Simulation summary

Calculations on CuPdO2 (Pmmm, orthorhombic) (temperature: 300) with Boltzmann equation in PET-MAD, on a structure that the potential relaxed and DFT didn't yield a wave-like tunneling fraction of κL at 300 K from the Boltzmann transport equation with a machine learning potential of 0.30 %, a four-phonon scattering rate normalized to the total rate for heat-carrying phonons at 300 K (BTE with MLP force constants) of 8.5 %, a phonon mean free path at 50% cumulative lattice thermal conductivity at 300 K (BTE, machine-learning potential) of 71.7 nm, an aa component of the lattice thermal conductivity tensor at 300 K (phonon Boltzmann equation, ML interatomic potential) of 32.07 W/mK, a κL along b at 300 K (BTE, MLIP) of 59.11 W/mK and a κL along c at 300 K (MLIP-BTE) of 34.86 W/mK.